Calculated properties

With PBEsol, we obtain for ZrNiAuAl (P-3m1) a lowest zone-center optical phonon frequency (negative if imaginary) of 92.23 cm^-1, a basal-plane ρe-ph at 300 K of 28.76 μΩ cm, a c-axis resistivity due to electron-phonon scattering at 300 K of 75.30 μΩ cm, an electron-phonon interaction constant lambda of 0.297 and a mean free path of electrons at 300 K of 6.165 nm. With r2SCAN, we obtain for Ga2SiSe (I-42d) (+0.5% equibiaxial strain in (100)) a lowest zone-center optical phonon frequency (negative if imaginary) of 74.17 cm^-1, an ε∞ (isotropic average) of 11.08 and a direction-averaged n(0) of 3.329. Calculations on Ba2SrPbPt2O6 (Cm) (-1.6% equibiaxial strain in (010)) with PBEsol yield a lowest zone-center optical phonon frequency (negative if imaginary) of 35.62 cm^-1. With PBEsol, we obtain for Na2MgZnAs2 (P-4m2) a lowest zone-center optical phonon frequency (negative if imaginary) of 98.74 cm^-1, a lattice thermal conductivity (κxx + κyy + κzz)/3 at 300 K of 2.309 W m⁻¹ K⁻¹, a 300 K lattice thermal conductivity (LTC) transverse to the c axis of 2.688 W m⁻¹ K⁻¹, a lattice thermal conductivity parallel to c (300 K) of 1.551 W m⁻¹ K⁻¹ and a mean phonon thermal conductivity κph at 300 K, excluding phonon-isotope scattering of 2.322 W m⁻¹ K⁻¹. With optPBE-vdW, we obtain for CaAuAs (P-6m2) a lowest zone-center optical phonon frequency (negative if imaginary) of -28.52 cm^-1. Calculations on Pd5Sn7 (I4mm) with HSE06 yield a lowest zone-center optical phonon frequency (negative if imaginary) of 57.13 cm^-1. With PET-OMat-S+D3(BJ) (machine-learned potential), we obtain for Ba3Ga2WO9 (P-3m1) a lowest zone-center optical phonon frequency (negative if imaginary) of 86.01 cm^-1, a lattice thermal conductivity (κxx + κyy + κzz)/3 at 300 K of 3.276 W m⁻¹ K⁻¹, a 300 K lattice thermal conductivity (LTC) transverse to the c axis of 3.066 W m⁻¹ K⁻¹, a lattice thermal conductivity parallel to c (300 K) of 3.695 W m⁻¹ K⁻¹ and a mean phonon thermal conductivity κph at 300 K, excluding phonon-isotope scattering of 3.283 W m⁻¹ K⁻¹. Calculations on Cd4SSe3 (R3m) (under biaxial strain of +2% in the (0001) plane, other dimensions fixed) with Stillinger-Weber (force field) yield a lowest zone-center optical phonon frequency (negative if imaginary) of 51.01 cm^-1. Calculations on Ni3Sn4 (C2/m) (sheared by +2.4% between the [010] and [100] axes) with PBEsol yield a lowest zone-center optical phonon frequency (negative if imaginary) of 95.90 cm^-1. Calculations on HfNb4 (R-3m) with PBEsol yield a lowest zone-center optical phonon frequency (negative if imaginary) of 106.6 cm^-1. With r2SCAN+D3(BJ), we obtain for Zn3Ga3Te2SeI3 (P31m) (same cell size and shape as Hg3Ga3Te2SeI3) a lowest zone-center optical phonon frequency (negative if imaginary) of 44.35 cm^-1. Calculations on K2TiH6 (P-62m) with PBEsol yield a lowest zone-center optical phonon frequency (negative if imaginary) of 88.21 cm^-1, an ε∞ (isotropic average) of 4.327, a direction-averaged n(0) of 2.080 and a Δn (ne − no) of 0.355.